Calculated properties

amorphous ZrB2, without spin, neighbours within 0.45 Å of the summed covalent radii
functional: r2SCAN meta-GGA
remark: a learned potential made the glass
average first-shell coordination of B by B: 3.02
mean number of Zr nearest neighbours per B atom: 5.28
mean number of B nearest neighbours per Zr atom: 10.57
average first-shell coordination of Zr by Zr: 7.68